Simulation summary

Within HSE12s, Ca2PdNiZn in Imm2, #44 is found to have a DOS within ~0.2 eV of EF of 0.343 states/eV per atom. WRh3 in Pm-3m, #221 was studied in AM05, where its DOS within ~0.2 eV of EF equals 0.708 states/eV per atom, its avg. Fermi velocity vF equals 3.938 10⁵ m/s, its G_Hill equals 181.7 GPa, its Young's modulus (Voigt–Reuss–Hill average) equals 460.8 GPa, its elastic stiffness c11 equals 513.9 GPa and its elastic stiffness c12 equals 240.2 GPa.